Simulation summary

We ran r2SCAN+rVV10 on Br1 Cl1 Tl2 in Fm-3m and found that its band centre from the valence band top (filled shells, Cl 3p) is -1.89 eV.